| compound | case | method | remark | quadrupole coupling eQVzz/h of ¹⁷O [MHz] | net spin on the atom (in its Voronoi cell) [electrons] |
|---|---|---|---|---|---|
| rutile TiO₂ | Re dopant on a Ti site, charge 0, spin 3/2, about D2h symmetry, nucleus: O with 2 Ti at 1.95 Å and 1 Re at 2.00 Å, 2.0 Å from the atom with the most spin, mean of 2 alike | r2SCAN on HSE06 geometries | - | -2.65 | 0.072 |
| theta-Al₂O₃ | Ga–F complex (Ga_Al–F_O), charge 0, spin 1/2, on the Al site with 4 O at a mean 1.77 Å and the O site with 3 Al at a mean 1.83 Å, about Cs symmetry, nucleus: O with 3 Al at 1.77 to 1.88 Å, 3.46 Å from the atom with the most spin, mean of 2 alike | r2SCAN on HSE06 geometries | this charge is never the stable one | 3.19 | 0.008 |